[DFT-r2SCAN] BaCa₂Ag₂ in P2₁/m, monoclinic: T_lum (film thickness 10 nm) = 50 %, spectral width of the hyperbolic regime = 0.00 eV, avg. Im ε_inter for λ from 800 to 2500 nm = 31
[DFT-r2SCAN] Tb₃DyN₄ in Pm-3m, cubic: electron effective mass = 0.18 m_0
[r2SCAN+rVV10] CsKLiI₃ in Cmcm, orthorhombic: absolute value of the nuclear quadrupole coupling constant of potassium = 0.684 MHz, highest K NQR frequency = 0.348 MHz, V_zz(Li) = -0.066 ×10²¹ V/m², EFG asymmetry parameter η at the Li site = 0.15, absolute value of the nuclear quadrupole coupling constant of lithium = 0.064 MHz, highest Li NQR frequency = 0.032 MHz
[DFT-r2SCAN] La2Mg16Ag in R3m (remark: metallic, and in good metals electrons carry most of the heat): Pugh ratio (K/G) = 1.50, longitudinal sound velocity v_L = 5.28 km s⁻¹, shear sound velocity = 3.14 km s⁻¹, mean sound velocity v_m = 3.47 km s⁻¹, θ_D = 357 K, lower limit of lattice thermal conductivity = 0.77 W/(m·K)
[DFT-HSE06] Mn₂TiS₆ in C2/m, monoclinic: calculated E_g^dir = 0.82 eV
[DFT-r2SCAN] U₂N₂Po in I4/mmm, tetragonal: saturation magnetic polarisation J_s = 0.46 T, spin polarisation at the Fermi level = 100 %
[DFT-r2SCAN] Sc₅Zn₂Bi in I4/mcm, tetragonal: perceptual lightness L* = 71, CIELAB a* (+ red, − green) = 3, CIE 1976 b* coordinate = 3, C*_ab = 4
[r2SCAN+U] YbCo₄O₈ in C2/m, monoclinic: calculated E_g^dir = 0.20 eV, calculated band gap with SOC = 0.15 eV
[DFT-r2SCAN] Ba2Pt3Si5 in Ibam: V_zz(Ba) = 3.99 ×10²¹ V/m², EFG asymmetry parameter η at the Ba site = 0.65, absolute value of the nuclear quadrupole coupling constant of barium = 22.7 MHz, highest Ba NQR frequency = 12.2 MHz
[DFT-r2SCAN] Na5SiP3 in P21/c: mean Bader atomic volume of sodium = 10.2 Å3, mean Bader atomic volume of silicon = 10.2 Å3, mean Bader atomic volume of phosphorus = 42.1 Å3
[DFT-r2SCAN] NbFe₄Pt in F-43m, cubic: Bader partial charge averaged over Nb sites = 1.25 e, Bader partial charge averaged over Fe sites = -0.03 e, Bader partial charge averaged over Pt sites = -1.15 e
[DFT-r2SCAN] Sr3Sc2O5Se in P4/mmm: number of 3d electrons per scandium atom in filled states = 1.3, occupied Sc 3d band center relative to the valence band maximum = -3.18 eV, number of 2p electrons per oxygen atom in filled states = 5.1, occupied O 2p band center relative to the valence band maximum = -2.65 eV, number of 4p electrons per selenium atom in filled states = 5.3, occupied Se 4p band center relative to the valence band maximum = -1.02 eV